First-principles data

At the GFN1-xTB (tight binding) level, SnSi4Ge5 (I-4m2) (-2.4% biaxial strain in the (001) plane) shows an energy relative to the unstrained structure of 9.480 meV atom⁻¹ and an average of the two in-plane principal stresses (tension taken as positive) of -2.701 GPa.

According to r2SCAN, cubic Li2RhAl (No. 216) (uniaxial strain ∥ [110]: +3.6%, transverse dimensions constant) (remark: doubtful) has an energy relative to the unstrained structure of 7.732 meV atom⁻¹.

According to CHGNet 0.3.0+D3(BJ) (machine-learned potential), tetragonal Cd2SeS (No. 115) (-1% [100] uniaxial strain) has an energy relative to the unstrained structure of 0.106 meV atom⁻¹ and a uniaxial tensile stress (negative in compression) of -0.117 GPa.

According to PET-OMat-S (machine-learned potential), monoclinic Au2P3 (No. 12) (+1.5% [001] uniaxial strain) has an energy relative to the unstrained structure of 0.853 meV atom⁻¹ and a uniaxial tensile stress (negative in compression) of 0.979 GPa.

According to PBE, Al2PAs (P3m1) (-3% uniaxial strain along [0001]) has an energy relative to the unstrained structure of 8.919 meV atom⁻¹ and a uniaxial tensile stress (negative in compression) of -4.257 GPa.

At the MEAM (force field) level, monoclinic Co6Pd (No. 12) (-3% (100) biaxial strain, out-of-plane dimension fixed) shows an energy relative to the unstrained structure of 38.10 meV atom⁻¹ and an average of the two in-plane principal stresses (tension taken as positive) of -18.68 GPa.

According to PBE, monoclinic Ga2Al2SbAs3 (No. 8) (under biaxial strain of +1.5% in the (010) plane) has an energy relative to the unstrained structure of 4.339 meV atom⁻¹ and an average of the two in-plane principal stresses (tension taken as positive) of 1.871 GPa.

According to PBE+D3(BJ), monoclinic Cd2SnZnO4 (No. 6) (under biaxial strain of +1.2% in the (001) plane) has an energy relative to the unstrained structure of 1.411 meV atom⁻¹ and an average of the two in-plane principal stresses (tension taken as positive) of 1.305 GPa.

At the PET-OMat-S (machine-learned potential) level, hexagonal MnNiP (No. 189) (+1.6% (0001) biaxial strain, out-of-plane dimension fixed) shows an energy relative to the unstrained structure of 5.568 meV atom⁻¹ and an average of the two in-plane principal stresses (tension taken as positive) of 4.673 GPa.

At the MACE-MPA-0 (machine-learned potential) level, hexagonal MnB2 (No. 191) (under biaxial strain of -3.6% in the (11-20) plane) (remark: not the ground state) shows an energy relative to the unstrained structure of 30.58 meV atom⁻¹ and an average of the two in-plane principal stresses (tension taken as positive) of -20.33 GPa.

At the PET-OMat-S (machine-learned potential) level, monoclinic LaTaO4 (P21/c) (+1.5% uniaxial strain along [100], other dimensions held) shows an energy relative to the unstrained structure of 1.554 meV atom⁻¹ and a uniaxial tensile stress (negative in compression) of 2.203 GPa.

At the MACE-MPA-0 (machine-learned potential) level, orthorhombic W2MoN3 (No. 38) (under biaxial strain of +2% in the (001) plane) shows an energy relative to the unstrained structure of 20.21 meV atom⁻¹ and an average of the two in-plane principal stresses (tension taken as positive) of 15.82 GPa.

At the SevenNet-0 (machine-learned potential) level, orthorhombic CoCuZn4Hg4 (No. 35) (-2.4% [100] uniaxial strain) shows an energy relative to the unstrained structure of 2.209 meV atom⁻¹ and a uniaxial tensile stress (negative in compression) of -1.445 GPa.

At the r²SCAN+D3(BJ) level, monoclinic ZrSe3 (No. 11) (uniaxial strain ∥ [100]: +1.5%, transverse dimensions constant) shows an energy relative to the unstrained structure of 1.448 meV atom⁻¹ and a uniaxial tensile stress (negative in compression) of 1.351 GPa.

According to PBEsol, YSc2AlN4 (I-4m2) (+1.5% biaxial strain in the (001) plane) has an energy relative to the unstrained structure of 5.973 meV atom⁻¹ and an average of the two in-plane principal stresses (tension taken as positive) of 5.534 GPa.

According to SevenNet-0+D3(BJ) (machine-learned potential), trigonal Cs4BiTaF12 (No. 164) (-2% [1-100] uniaxial strain) has an energy relative to the unstrained structure of 0.496 meV atom⁻¹ and a uniaxial tensile stress (negative in compression) of -0.362 GPa.

At the PET-OMat-S (machine-learned potential) level, monoclinic Sn2C3Si3 (No. 8) (+1.5% [001] uniaxial strain) shows an energy relative to the unstrained structure of 2.114 meV atom⁻¹ and a uniaxial tensile stress (negative in compression) of 2.915 GPa.

According to MACE-MPA-0 (machine-learned potential), HfTa2Mo2C5 (C2/m) (+3% shear strain between [100] and [010]) has an energy relative to the unstrained structure of 7.356 meV atom⁻¹ and a shear stress of 7.011 GPa.

At the PET-OMat-S (machine-learned potential) level, orthorhombic Sc2Hf5ZrN2 (No. 38) (under biaxial strain of -0.75% in the (100) plane) shows an energy relative to the unstrained structure of 1.393 meV atom⁻¹ and an average of the two in-plane principal stresses (tension taken as positive) of -1.642 GPa.

According to PBEsol, trigonal Sc3YIn2Ga3N9 (No. 157) (uniaxial strain ∥ [1-100]: -3%, transverse dimensions constant) has an energy relative to the unstrained structure of 12.60 meV atom⁻¹ and a uniaxial tensile stress (negative in compression) of -12.16 GPa.

At the PET-MAD-S 1.6 (machine-learned potential) level, BaCaHf2O6 (Pm) (+2.25% uniaxial strain along [010]) shows an energy relative to the unstrained structure of 4.909 meV atom⁻¹ and a uniaxial tensile stress (negative in compression) of 5.018 GPa.

According to PET-OMat-S (machine-learned potential), monoclinic RuNiGe2 (No. 4) (-2.4% (010) biaxial strain, out-of-plane dimension fixed) has an energy relative to the unstrained structure of 18.59 meV atom⁻¹ and an average of the two in-plane principal stresses (tension taken as positive) of -9.676 GPa.

At the PET-OMat-S (machine-learned potential) level, α-quartz SiO2 (No. 152) (under biaxial strain of -2% in the (0001) plane) shows an energy relative to the unstrained structure of 3.226 meV atom⁻¹ and an average of the two in-plane principal stresses (tension taken as positive) of -1.985 GPa.

At the PBEsol level, monoclinic NbTi3O8 (No. 12) (under biaxial strain of -2.4% in the (100) plane) shows an energy relative to the unstrained structure of 11.55 meV atom⁻¹ and an average of the two in-plane principal stresses (tension taken as positive) of -6.976 GPa.